orthorhombic Pt2Cu intermetallic (Cmcm), (010) slab, 11.5 Å slab by rev-vdW-DF2 → work function 5.58 eV
hexagonal Ca3Au2AgIn3 intermetallic (P-62m), (10-10) slab, 6.8 Å slab by WC → work function 2.48 eV
monoclinic Pd7Au3 intermetallic (C2/m), (100) slab, 14.0 Å slab by r2SCAN meta-GGA → work function 5.04 eV
MgZn2-type ScTc2, (10-10) slab, 13.5 Å slab by r2SCAN+SOC → work function 3.67 eV
tetragonal Au5Ag4Al intermetallic (P4/mmm), (110) slab, 8.3 Å slab by r2SCAN meta-GGA → work function 4.61 eV
tetragonal TiNi4Al5 intermetallic (P4/mmm), (110) slab, 8.0 Å slab by r2SCAN+rVV10 → work function 4.68 eV
monoclinic Ti4CoAl3 intermetallic (Cm), (010) slab, 4.5 Å slab by GGA-PBEsol → work function 3.63 eV
tetragonal LaCu2Zn4 intermetallic (I4/mmm), (101) slab, 4.0 Å slab by r2SCAN+D3(BJ)+SOC → work function 4.32 eV
orthorhombic Sc5AsSe4 (Immm), (100) slab, 5.7 Å slab by GGA-PBEsol → work function 3.26 eV
K2N2Cl (C2/m), (010) surface, 6.3 Å film by HSE06 hybrid DFT → work function 1.48 eV
tungsten molybdenum selenide WMo2Se6, Vac_Mo^0 (site 1 of 2) in a sheet, 27-atom host supercell by GGA-PBEsol (remark: doubtful) → work function 4.96 eV
hexagonal YPt2Sn intermetallic (P63/mmc), (10-10) slab, 7.8 Å slab by r2SCAN+rVV10+SOC → work function 3.91 eV
Pt (Fm-3m), (311) surface, 7.1 Å film by r2SCAN meta-GGA → work function 5.71 eV; vs experimental value: Pt (Fm-3m): work function = 5.36 eV (average value)
Sc2Co2Zn (Immm), (100) surface, 7.9 Å film by r2SCAN+rVV10 → work function 4.01 eV
tetragonal ZrTiSn intermetallic (P4/nmm), (100) slab, 9.9 Å slab by r2SCAN meta-GGA → work function 3.93 eV
ScAuAg, (110) film, about 7 Å thick, with Cu for the outermost Ag by HSE06 hybrid DFT → work function 3.96 eV
tetragonal VGeSb (P4/nmm), (100) slab, 5.4 Å slab by HSE06 hybrid DFT (remark: doubtful) → work function 4.32 eV
MoPtPd, (110) film, about 11 Å thick (on the ordered crystal's own axes), with Ag for the outermost Pd by HSE06 hybrid DFT → work function 5.07 eV
orthorhombic RuAl2 intermetallic (Fddd), (010) slab, 6.0 Å slab by r2SCAN+rVV10 → work function 4.87 eV
double perovskite Sr2IrCuO6, (100) slab, 8.0 Å slab by GGA-PBEsol (remark: not the ground state; doubtful) → work function 4.91 eV
Rh2Sn3 (P63/mmc), (11-20) surface, 6.3 Å film by HSE12s → work function 4.65 eV
tetragonal SrRhSn intermetallic (P4/nmm), (100) slab, 6.7 Å slab by r2SCAN+SOC → work function 2.89 eV
monoclinic Zr3TiSe2Te6 (P2/m), 2D sheet, 2-layer stack by rev-vdW-DF2 → work function 5.14 eV
tetragonal Ta4W5 intermetallic (I4/mmm), (101) slab, 12.1 Å slab by r2SCAN+SOC → work function 3.96 eV